DFT results

Crystal  Space group  System  Theory  Mean atomic volume [Å³/atom]
AgLuCa₂Te₄  P2/m, #10  -  DFT (r2SCAN)  30.4
Zn₃Mn₂Zr  P4/mmm, #123  biaxially strained by -3% in the (001) plane  N12  14.5